formula; space group; method; result
Cu8Zn; I4/mmm; r2SCAN; "partial DOS of Cu 3d states at EF per eV and Cu atom 0.094; partial DOS of Zn 3d states at EF per eV and Zn atom 0.007"
Ca2Pt3ZnGe4; #115; r2SCAN; "partial DOS of Ca 3d states at EF per eV and Ca atom 0.32; partial DOS of Pt 5d states at EF per eV and Pt atom 0.30; partial DOS of Zn 3d states at EF per eV and Zn atom 0.017; partial DOS of Ge 4s states at EF per eV and Ge atom 0.059; partial DOS of Ge 4p states at EF per eV and Ge atom 0.43"
TiVCr; Cmcm; r2SCAN; "partial DOS of Ti 3d states at EF per eV and Ti atom 0.80; partial DOS of V 3d states at EF per eV and V atom 0.98; partial DOS of Cr 3d states at EF per eV and Cr atom 0.93"
Co3ZnIn2; #123; r2SCAN; "partial DOS of Co 3d states at EF per eV and Co atom 0.49; partial DOS of Zn 3d states at EF per eV and Zn atom 0.018; partial DOS of In 5s states at EF per eV and In atom 0.011; partial DOS of In 5p states at EF per eV and In atom 0.12"
Ca2CoGa3; P63/mmc; r2SCAN; "partial DOS of Ca 3d states at EF per eV and Ca atom 0.24; partial DOS of Co 3d states at EF per eV and Co atom 0.97; partial DOS of Ga 4s states at EF per eV and Ga atom 0.025; partial DOS of Ga 4p states at EF per eV and Ga atom 0.29"
Y2PdGa12; #125; r2SCAN; "partial DOS of Y 4d states at EF per eV and Y atom 0.37; partial DOS of Pd 4d states at EF per eV and Pd atom 0.11; partial DOS of Ga 4s states at EF per eV and Ga atom 0.057; partial DOS of Ga 4p states at EF per eV and Ga atom 0.16"
Sc4CuS2; #63; r2SCAN; "partial DOS of Sc 3d states at EF per eV and Sc atom 0.60; partial DOS of Cu 3d states at EF per eV and Cu atom 0.085; partial DOS of S 3p states at EF per eV and S atom 0.035"
ScAgSn2; #123; r2SCAN; "partial DOS of Sc 3d states at EF per eV and Sc atom 0.71; partial DOS of Ag 4d states at EF per eV and Ag atom 0.057; partial DOS of Sn 5s states at EF per eV and Sn atom 0.061; partial DOS of Sn 5p states at EF per eV and Sn atom 0.34"